Computed values

B-doped Si with a doping level of 10^17.5 cm⁻³ and a growth temperature of 1100 °C was studied in VASP (PBEsol), where its base-10 logarithm of the hole concentration per cm³ equals 17.47, its acceptor ionization energy equals 0.0263 eV, its log10(compensating charge concentration [cm^-3]) equals 12.21, its log10 dopant solubility [cm^-3] equals 20.08 and its solute supersaturation Δμ equals -0.909 eV.